Simulation summary

HSE gives NbPO5 (space group P4/nmm) a calculated smallest direct gap of 5.277 eV.